First-principles data

| formula | space group | case | method | remark | result | lab value |
|---|---|---|---|---|---|---|
| WNb₃Si₂C₆ | P3m1, #156 | Mo_Nb (site 1 of 3), 1 out of 9 | HSE06 hybrid DFT | doubtful: it includes the strain energy of another functional's geometry | substitution energy E_sub 1.13 eV | - |
| MgGeN₂ (magnesium germanium nitride) | P2₁/c, #14 | (0 1 0) facet, film thickness 9.8 Å | r2SCAN meta-GGA | - | E_vac − E_VBM 5.63 eV | - |
| Ru₃NbTi₂ | - | slab cut parallel to the (110) plane, approx. thickness: 9 Å, orientation: {110} (parent cubic basis) | HSE06 hybrid DFT | - | N(E) within ~0.2 eV of EF 0.421 states/eV per atom | - |
| Ga₈N₇P | Cm, #8 | neutral V_Ga (site 5 of 6), 32 atoms per supercell, pure elements as reference | DFT (PBEsol) | - | defect formation enthalpy ΔHf 6.21 eV | - |
| GaV₂C MAX phase | - | Fe_V, 6.25% Fe-doped | DFT (PBEsol) | doubtful | net spin magnetisation per cell 1.175 μ_B | - |
| Sc4Al3N7 | C2/m | Zn substituting for Al (site 1 of 2), 1 in 9 | r2SCAN meta-GGA | - | a-axis lattice constant 13.52 angstrom; unit-cell parameter b 3.051 angstrom; cell parameter along the c axis 7.471 angstrom; mean distance between the dopant and its 6 nearest neighbours 2.216 angstrom; per-atom volume change ΔV/V0 0.786 % | - |
| PdTiP | Pnma, #62 | (0 0 1) facet, film thickness 14.6 Å | SevenNet-l3i5 (machine-learned potential) | - | surface energy per unit area 1.22 J/m2 | - |
| Pb3Sn2S5 | C2/m | - | HSE06 hybrid DFT | - | calculated maximum gap around the Fermi energy 0.329 eV; calculated E_gap (HOMO-LUMO) 0.329 eV | - |
| AlIn₃La₁₂ | P4/mmm, #123 | Y_La (site 3 of 5), 1 out of 24 | N12 | - | N(E) within ~0.4 eV of EF 1.465 states/eV per atom | - |
| In2AsSb | P-4m2 | - | DFT (PBEsol) | - | a-axis lattice constant 4.458 angstrom; cell parameter along the c axis 6.314 angstrom; ⟨dNN⟩ 2.702 angstrom; In–neighbour distance averaged over the 4 closest atoms 2.733 angstrom | - |
| Pd5Al3 | Pbam | Au substituting for Pd (next to 5 Al and 7 Pd), 1 in 20 | vdW-DF-cx | doubtful: it includes the strain energy of another functional's geometry | substitution energy E_sub 0.71 eV | - |
| TaPt5 | C2/m | (110) surface, 14.1 Å film | HSE06 hybrid DFT | doubtful: it includes the strain energy of another functional's geometry | surface energy per unit area 2.32 J/m2 | - |
| GaIn₂La₃ | P3̄m1, #164 | (101̄0) facet, film thickness 14.1 Å | r2SCAN meta-GGA | - | calculated band gap Eg 0.00 eV | - |
| Na2Li2NpO5 | Cm | (010) surface, 6.7 Å film | HSE06 hybrid DFT | - | EA 1.76 eV | - |
| Rb2MoO2S2 | C2/c | W substituting for Mo, 1 in 4 | SCAN0 | - | calculated maximum gap around the Fermi energy 4.155 eV; calculated E_gap (HOMO-LUMO) 4.155 eV | - |
| Bi₂Sn₃PdSr₃ | - | slab cut parallel to the (101̄0) plane, thickness ≈ 14 Å, indices referred to the ordered cell | WC | - | calculated band gap Eg 0.00 eV | - |
| Ga₂Sr₅ | C2/c, #15 | (0 0 1) facet, film thickness 12.1 Å | DFT (PBEsol) | - | surface energy per unit area 0.60 J/m2 | - |
| Mg2Pt4Al3Ga | Pmm2 | - | BEEF-vdW | - | N(E) within ~0.4 eV of EF 0.400 states/eV per atom | - |
| CuRb₅Sb₂ | R3̄m, #166 | - | DFT (PBEsol) | - | ΔEf -0.33 eV per atom | - |
| In₃AlSc₂Te₈ | C2/m, #12 | - | r2SCAN meta-GGA | - | N(E) within ~0.4 eV of EF 0.385 states/eV per atom; enthalpy of mixing ΔH_mix from the Imma end members ScIn₂Te₄ and ScAl₂Te₄ -1.832 meV per atom | - |
| CuPt₄ | R3̄m, #166 | - | BEEF-vdW | doubtful: it includes the strain energy of another functional's geometry | ΔEf -0.04 eV per atom | - |
| CrMn2Ga | P4/mmm | - | SevenNet-0 (machine-learned potential) | doubtful: it relaxed to a cell whose proportions differ from the given one's by over 8% | lowest zone-center optical phonon frequency (negative if imaginary) 154.3 cm-1 | - |
| Al₂NiLu | Cmcm, #63 | (1 1 0) facet, film thickness 11.1 Å | SevenNet-l3i5 (machine-learned potential) | - | surface energy per unit area 1.49 J/m2 | - |
| BaSrLa2Cu2S6 | Amm2 | - | DFT-LDA | doubtful: it includes the strain energy of another functional's geometry | enthalpy of mixing ΔH_mix from the Cmcm end members BaLaCuS₃ and SrLaCuS₃ 4.237 meV per atom | - |
| C40 CrSi2 | P6222 | (0001) surface, 6.3 Å film | DFT (PBEsol) | - | calculated band gap Eg 0.00 eV | bulk CrSi2 (P6222): band gap 0.3 eV (approximate) |
| SnTeS | P4₂mc, #105 | - | DFT-LDA | doubtful: it relaxed to a cell whose proportions differ from the given one's by over 8% | N(E) within ~0.4 eV of EF 0.317 states/eV per atom; enthalpy of mixing ΔH_mix from the P42/nmc end members SnS₂ and SnTe₂ 57.80 meV per atom | - |
| Au₅Ti₃ | P4/mmm, #123 | Nb_Ti (next to 10 Au), 8.33% Nb-doped | optPBE-vdW | - | N(E) within ~0.4 eV of EF 0.887 states/eV per atom; spin polarisation in the vicinity of the Fermi level 16.15 %; net spin magnetisation per cell 6.575 μ_B; largest single-site spin moment (m_max) 0.482 μ_B | - |
| ScTaFe4 | F-43m | Nb substituting for Ta, 1 in 4 | HSE06 hybrid DFT | - | N(E) within ~0.4 eV of EF 0.320 states/eV per atom; spin polarisation in the vicinity of the Fermi level 52.57 %; net spin magnetisation per cell 32.27 μ_B; largest single-site spin moment (m_max) 2.938 μ_B | - |
| ScTe₂ | C2/m, #12 | In_Sc, 1 out of 10 | r2SCAN+SOC | doubtful: the cells may differ in a second way, such as a distortion that only some of them made, so their differences needn't come from the stated change | N(E) within ~0.4 eV of EF 0.185 states/eV per atom | - |
| CdBa₂TeO₆ | Fm3̄m, #225 | (1 1 0) facet, film thickness 11.8 Å | HISS+SOC | - | EA 3.93 eV | - |
| La₂Ti₂O₇ (lanthanum dititanate) | C2/m, #12 | neutral V_Ti, 33 atoms per supercell | HSE06 hybrid DFT | - | average displacement of first-nearest-neighbor atoms away from the defect site -0.512 angstrom; greatest distance moved by any host atom 2.274 angstrom | - |
| CdTl₂GeSe₄ | I4̄2m, #121 | - | rMS-RPBEl | - | average volume per atom 29.4 Å3/atom | - |